DFT results

Calculations on Mg3 Rh2 Sc3 [P-62m, #189] with MS-PBEl yield an E_form of -0.48 eV atom⁻¹.
Calculations on AgInGa4S4Se4 [P-42m] (+2.25% shear strain between [110] and [001]) with DFT-HSE06 yield a calculated Eg of 1.32 eV.